| Crystal | Space group | Method | Result |
|---|---|---|---|
| Mg1 O9 V4 | P4/n | r²SCAN+U | rms vibrational amplitude of magnesium in the c direction at 298 K 0.098 Å; r.m.s. amplitude of thermal vibration of Mg transverse to the c-axis at T = 298 K 0.113 Å; rms vibrational amplitude of vanadium in the c direction at 298 K 0.079 Å; r.m.s. amplitude of thermal vibration of V transverse to the c-axis at T = 298 K 0.066 Å; rms vibrational amplitude of oxygen in the c direction at 298 K 0.092 Å; r.m.s. amplitude of thermal vibration of O transverse to the c-axis at T = 298 K 0.100 Å |
| Al1 Ga1 Se4 Zn1 | I-4 | DFT (r2SCAN) | rms vibrational amplitude of zinc in the c direction at 298 K 0.116 Å; r.m.s. amplitude of thermal vibration of Zn transverse to the c-axis at T = 298 K 0.110 Å; rms vibrational amplitude of gallium in the c direction at 298 K 0.100 Å; r.m.s. amplitude of thermal vibration of Ga transverse to the c-axis at T = 298 K 0.097 Å; rms vibrational amplitude of aluminum in the c direction at 298 K 0.092 Å; r.m.s. amplitude of thermal vibration of Al transverse to the c-axis at T = 298 K 0.103 Å |
| Co1 O6 Pt2 | P-31m | r²SCAN+U | rms vibrational amplitude of cobalt in the c direction at 298 K 0.074 Å; r.m.s. amplitude of thermal vibration of Co transverse to the c-axis at T = 298 K 0.065 Å; rms vibrational amplitude of platinum in the c direction at 298 K 0.057 Å; r.m.s. amplitude of thermal vibration of Pt transverse to the c-axis at T = 298 K 0.051 Å; rms vibrational amplitude of oxygen in the c direction at 298 K 0.077 Å; r.m.s. amplitude of thermal vibration of O transverse to the c-axis at T = 298 K 0.072 Å |
| ZnFeCrO4 | Imma | r²SCAN+U | Cr a-axis RMS displacement at 298 K 0.060 Å; root mean square displacement (RMSD) of Cr along the crystallographic b axis at 298 K 0.054 Å; rms vibrational amplitude of chromium in the c direction at 298 K 0.058 Å; O a-axis RMS displacement at 298 K 0.069 Å; root mean square displacement (RMSD) of O along the crystallographic b axis at 298 K 0.068 Å; rms vibrational amplitude of oxygen in the c direction at 298 K 0.068 Å |
| As3 Ge2 Sn1 | C2/m | r²SCAN+rVV10 | As a-axis RMS displacement at 298 K 0.127 Å; root mean square displacement (RMSD) of As along the crystallographic b axis at 298 K 0.103 Å; rms vibrational amplitude of arsenic in the c direction at 298 K 0.118 Å |
| Tl2Au4S3 | Pmmn | DFT (r2SCAN) | Tl a-axis RMS displacement at 298 K 0.182 Å; root mean square displacement (RMSD) of Tl along the crystallographic b axis at 298 K 0.196 Å; rms vibrational amplitude of thallium in the c direction at 298 K 0.226 Å; Au a-axis RMS displacement at 298 K 0.145 Å; root mean square displacement (RMSD) of Au along the crystallographic b axis at 298 K 0.141 Å; rms vibrational amplitude of gold in the c direction at 298 K 0.136 Å |
| Ba1 In2 O14 P4 | C2/c | DFT (r2SCAN) | P a-axis RMS displacement at 298 K 0.071 Å; root mean square displacement (RMSD) of P along the crystallographic b axis at 298 K 0.079 Å; rms vibrational amplitude of phosphorus in the c direction at 298 K 0.078 Å; O a-axis RMS displacement at 298 K 0.102 Å; root mean square displacement (RMSD) of O along the crystallographic b axis at 298 K 0.102 Å; rms vibrational amplitude of oxygen in the c direction at 298 K 0.108 Å |
| Ba3 Mn1 O9 Sn2 | P-3m1 | r²SCAN+U | rms vibrational amplitude of barium in the c direction at 298 K 0.068 Å; r.m.s. amplitude of thermal vibration of Ba transverse to the c-axis at T = 298 K 0.068 Å; rms vibrational amplitude of manganese in the c direction at 298 K 0.054 Å; r.m.s. amplitude of thermal vibration of Mn transverse to the c-axis at T = 298 K 0.053 Å; rms vibrational amplitude of tin in the c direction at 298 K 0.050 Å; r.m.s. amplitude of thermal vibration of Sn transverse to the c-axis at T = 298 K 0.050 Å |
| Cl3 Cs1 Mg1 | P63/mmc | r²SCAN+rVV10 | rms vibrational amplitude of cesium in the c direction at 298 K 0.196 Å; r.m.s. amplitude of thermal vibration of Cs transverse to the c-axis at T = 298 K 0.148 Å; rms vibrational amplitude of magnesium in the c direction at 298 K 0.117 Å; r.m.s. amplitude of thermal vibration of Mg transverse to the c-axis at T = 298 K 0.136 Å; rms vibrational amplitude of chlorine in the c direction at 298 K 0.140 Å; r.m.s. amplitude of thermal vibration of Cl transverse to the c-axis at T = 298 K 0.139 Å |
| CoVO4 | C2/m | r²SCAN+U | O a-axis RMS displacement at 298 K 0.073 Å; root mean square displacement (RMSD) of O along the crystallographic b axis at 298 K 0.073 Å; rms vibrational amplitude of oxygen in the c direction at 298 K 0.075 Å |
| Cr2 Mn1 O6 Zn1 | R3 | r²SCAN+U | rms vibrational amplitude of zinc in the c direction at 298 K 0.086 Å; r.m.s. amplitude of thermal vibration of Zn transverse to the c-axis at T = 298 K 0.067 Å; rms vibrational amplitude of manganese in the c direction at 298 K 0.053 Å; r.m.s. amplitude of thermal vibration of Mn transverse to the c-axis at T = 298 K 0.051 Å; rms vibrational amplitude of chromium in the c direction at 298 K 0.055 Å; r.m.s. amplitude of thermal vibration of Cr transverse to the c-axis at T = 298 K 0.052 Å |
| Ca1 S3 Zr1 | Pnma | DFT (r2SCAN) | Ca a-axis RMS displacement at 298 K 0.104 Å; root mean square displacement (RMSD) of Ca along the crystallographic b axis at 298 K 0.087 Å; rms vibrational amplitude of calcium in the c direction at 298 K 0.122 Å; Zr a-axis RMS displacement at 298 K 0.084 Å; root mean square displacement (RMSD) of Zr along the crystallographic b axis at 298 K 0.074 Å; rms vibrational amplitude of zirconium in the c direction at 298 K 0.085 Å |